Simulation summary

Formula; Space group; System; Theory; Remark; Result
LaS2Br2; C2/m; -; r2SCAN+rVV10; -; "energy of exfoliation 6.9 meV/Å²; E_exf 38 meV atom⁻¹; rigid-layer exfoliation energy 8.3 meV/Å²; E_exf (lower-energy stacking) 8.9 meV/Å²"
α-tin monoxide; -; N–F defect pair (NO–FO); HSE06; -; pairing energy for F_O^+1 + N_O^-1 -> (F_O-N_O)^0 (> 0 is attractive) 0.28 eV
bixbyite In2O3; Ia-3; C on O's site next to Ga on In's site; HSE06; -; "transition level ε(+3/+4) measured from the VBM 2.15 eV; transition level ε(+3/+4) measured down from the CBM 0.45 eV; transition level ε(+2/+3) measured from the VBM 2.26 eV; transition level ε(+2/+3) measured down from the CBM 0.34 eV"
Ag2CO3; P2_1/m, #11; Er-on-Ag substitution, in equilibrium with the phases into which the crystal would decompose; r2SCAN with HSE06 band edges; further charges may be stable; defect formation energy at the valence band maximum (q = +2) 1.39 eV
barium hexafluorophosphate; P1; -; r2SCAN+rVV10; -; "energy of exfoliation 9.4 meV/Å²; E_exf 14 meV atom⁻¹; monolayer ionization energy 11.09 eV; electron affinity of the monolayer 2.45 eV"
MoO3; R3c; (11-20) surface, ending in half a plane of O over half a plane of O and O; r2SCAN; -; surface energy per unit area 0.61 J m⁻²
Ge2TeS; P21/m; (10-1) surface, ending in Ge over S, from the bulk band edges; r2SCAN; -; electron affinity (EA) 3.85 eV
zinc gallate; Imma; Si on the Ga site (SiGa), reduced coordinates (0, 0.25, 0.63), position 4e; HSE06; -; "transition level ε(0/+1) measured from the VBM 3.34 eV; transition level ε(0/+1) measured down from the CBM 0.03 eV"
SnMgAsP; I2_12_12_1; Mg-on-Sn antisite defect (MgSn); HSE06; further charges may be stable; "transition level ε(-2/-1) measured from the VBM 0.67 eV; transition level ε(-2/-1) measured down from the CBM 1.04 eV"
AlHf3N; Cmcm; isolated Sr solute atom; r2SCAN; "it replaces Hf; with a chemical potential of -0.44 eV for the replaced atom"; heat of solution ΔH_sol from the pure element 2.87 eV
InAlP2; I-42d, #122; Tb-on-In substitution, in the growth that favours it most; r2SCAN with HSE06 band edges; -; "defect formation energy at the valence band maximum (q = 0) 1.70 eV; defect formation energy at the valence band maximum (q = -1) 4.41 eV; defect formation energy at the valence band maximum (q = -2) 7.37 eV"
α-quartz silica; -; Fe hopping between interstitial positions, +2 charge state, unpaired electrons: 4; CCSD(T) embedded in RPA+; this method missed its lab check; migration barrier along [0 0 1] 0.08 eV
Zr4CN3; Pm-3m; (2 1 0) facet, top layer Zr2CN, then Zr2N2 and, on the other side, top layer Zr2N2, then Zr2CN; r2SCAN; -; "γ_avg 2.37 J m⁻²; average isotropic surface stress (positive = tensile) 1.7 N/m"
rhombohedral molybdenum disulfide; -; P on the S site (PS), Wyckoff 3a (0, 0, 0.42), at the chemical potential limit that most favors the defect; r2SCAN+rVV10 with HSE06 band edges; -; formation energy for EF in the middle of the band gap 0.64 eV
Bi2TbO4Br; P4/mmm; H interstitial defect (H_i); HSE06; 4f levels left out; "transition level ε(0/+1) measured from the VBM 2.27 eV; transition level ε(0/+1) measured down from the CBM 0.00 eV"
SnMnCs2Te4; Fddd; (0 1 1) facet, top layer Cs, then Te; r2SCAN+rVV10; -; sphere-integrated magnetic moment of the topmost manganese atoms 4.37 μB
Ca4Bi2O; I4/mmm; -; r2SCAN+rVV10; -; atomic volume 26.1 A^3/atom
AlNaGe; P4/nmm; (1 0 0) facet, top layer a half-occupied layer of AlNaGe, then AlNaGe; r2SCAN; -; electron work function 3.22 eV
NaUO5B; Pbcm; (1 0 1) facet, top layer 2 O (out of NaO3), then O (out of OB), B (out of OB), NaO (out of NaO3) and U; r2SCAN; -; calculated surface bandgap Eg 2.28 eV
Cd8Te7Se; F-43m; Se-on-Cd antisite defect (SeCd), reduced coordinates (0.13, 0.13, 0.13), position 16e; DD-RSH-CAM; further charges may be stable; "transition level ε(+1/+2) measured from the VBM 0.28 eV; transition level ε(+1/+2) measured down from the CBM 1.50 eV; transition level ε(0/+1) measured from the VBM 0.47 eV; transition level ε(0/+1) measured down from the CBM 1.32 eV"
calcite-type scandium borate; R-3c; native O interstitial (O_i); DD-RSH-CAM; -; "transition level ε(0/+1) measured from the VBM 1.88 eV; transition level ε(0/+1) measured down from the CBM 6.50 eV; transition level ε(-2/0) measured from the VBM 4.04 eV; transition level ε(-2/0) measured down from the CBM 4.34 eV"
YbAu2Si2; I4/mmm; (001) surface, ending in half a plane of Au over Si; r2SCAN; -; mean in-plane tensile surface stress 0.9 N/m
Ga3Nb5; I4/mcm; (1 0 0) facet, top layer Nb, then Ga; r2SCAN; -; surface energy per unit area 2.49 J m⁻²
paracostibite cobalt antimony sulfide; -; (0 1 0) facet, top layer Sb, then Co, from the bulk band edges; r2SCAN; -; electron affinity (EA) 4.59 eV